- Fe3Ni (space group #223): AM05 (remark: doubtful: it includes the strain energy of another functional's geometry) formation energy 0.06 eV per atom
- CoAgSn6 (space group #148): optPBE-vdW formation energy 0.07 eV per atom
- Cs3RbK2Sb2 (space group #156): hybrid DFT (HSE06) formation energy -0.45 eV per atom
- Zn3Hg3S4Te2 (space group #156): SOGGA formation energy -0.29 eV per atom
- SrZn4Sb4 (space group #87): DFT (PBEsol) formation energy -0.12 eV per atom
- AlBiTe (space group #36): rSCAN (remark: doubtful: it includes the strain energy of another functional's geometry) formation energy -0.16 eV per atom
- BaAu2VSe4 (space group #23), FM spin arrangement: DFT (r2SCAN) (remark: doubtful: it includes the strain energy of another functional's geometry) formation energy -0.89 eV per atom
- Co2AgCu (space group #99): hybrid DFT (HSE06) (remark: doubtful: it includes the strain energy of another functional's geometry) formation energy 0.15 eV per atom
- CoAu4Cu5 (space group #156): PET-OMat-S (machine-learned potential) formation energy 0.12 eV per atom
- ZrIr2Pt (space group P4/mmm): RPA@r²SCAN formation energy -0.89 eV per atom
- Pt2Ag3 (space group I4/mmm): DFT (r2SCAN) formation energy -0.01 eV per atom
- FeGaAl (space group #107): hybrid DFT (HSE06) formation energy 0.10 eV per atom
- AgCu2Sn5 (space group Cm): DFT (PBEsol) formation energy 0.05 eV per atom
- LaAu7O12 (space group #204): DFT-LDA (remark: doubtful: it includes the strain energy of another functional's geometry) formation energy -0.71 eV per atom
- Hf2Zr5C3N4 (space group #160): DFT (r2SCAN) formation energy -1.65 eV per atom
- Ta3MgN (space group #63): MACE-MPA-0 (machine-learned potential) formation energy -0.31 eV per atom
- Cu3AsS3Se (space group #40): vdW-DF2 (remark: doubtful: it includes the strain energy of another functional's geometry) formation energy -0.20 eV per atom
- Ba5Sb2OS (space group P4/mmm): DFT (r2SCAN) formation energy -1.88 eV per atom
- FeMn4Ni4 (space group #139): PET-OMat-S (machine-learned potential) (remark: not the ground state) formation energy 0.01 eV per atom
- YTaN2O (space group #12): RPA@r²SCAN (remark: doubtful: it includes the strain energy of another functional's geometry) formation energy -2.04 eV per atom
- VIn2AlO6 (space group R3): r²SCAN-L (remark: doubtful: it includes the strain energy of another functional's geometry) formation energy -2.28 eV per atom
- AlIn3Se4 (space group #1), ordered P1 structure with 50% unlike-atom pairs: r²SCAN+D3(BJ) formation energy -0.71 eV per atom
- MgSc2Fe (space group #123): RPA@r²SCAN formation energy -0.12 eV per atom
- Mn5HgS4Se2 (space group #156): DFT (PBEsol) formation energy -0.28 eV per atom